HSE06 run on diamond cubic silicon, substitutional nitrogen impurity paired with a substitutional platinum impurity, μ_tot(q = +1) = 0 μB, μ_tot(q = 0) = 1 μB (remark: one charge is never the lowest (negative U); from an extrapolated curve; such barriers missed their lab check, and real ones can be far lower) finished: classical electron-capture energy barrier from the crossing of the configuration-coordinate curves, initial charge +1 = 0.51 eV